Simulation summary

HfIr$_2$Zn [Fm$\bar{3}$m, no. 225], Li$_{Zn}$ center, 1 in 8; SOGGA (remark: doubtful); DOS within ~0.4 eV of E$_F$ 0.184 states/eV per atom
AsRhTi [P31m, no. 157]; vdW-DF-cx; DOS within ~0.4 eV of E$_F$ 0.749 states/eV per atom
NiAs-type IrSn [P63/mmc], Mn substituting for Ir, 16.7% Mn; DFT (LDA); DOS within ~0.4 eV of E$_F$ 0.555 states/eV per atom; electron spin polarization in an energy window around E$_F$ -20.48 %; total spin magnetic moment of the cell 3.17 Bohr magnetons; maximum site-projected spin moment 3.202 Bohr magnetons
Co$_2$Ga$_2$Y [I4/mmm, no. 139], Ta$_{Y}$ center, 1 in 5; v2-sregTM; DOS within ~0.4 eV of E$_F$ 0.670 states/eV per atom